Computed values

When the step in which adsorbed CH₃C(O)CHCCHC and adsorbed O react to give adsorbed CH₂C(O)CHCCHC and adsorbed OH on Ru(0001) is calculated with r2SCAN+rVV10//rev-vdW-DF2 (remark: not checked against measurements), the reaction energy relative to isolated adsorbed species, without coadsorbate interactions is 0.39 eV.